Simulation summary

Within PET-OMAD-S (machine-learned potential), Ru3MoZr2Si3 (space group No. 38) (-0.75% isotropic strain within the (001) plane) is found to have an energy relative to the unstrained cell of 2.020 meV/atom and a mean in-plane stress, positive in tension of -2.814 GPa.
Ga2BAs3 (space group No. 156) (+1.2% isotropic strain within the (10-10) plane) was studied in PBE+D3, where its energy relative to the unstrained cell equals 2.984 meV/atom and its mean in-plane stress, positive in tension equals 1.982 GPa.